Calculations on a (110) film of BaVS3 (about 11 Å thick, with O for the outermost S) with PBEsol+DMFT yield a largest lasting moment of a d shell in the paramagnet of 0.774 μB, a largest instantaneous moment of a d shell of 1.844 μB and a mass enhancement of the quasiparticles of 2.005.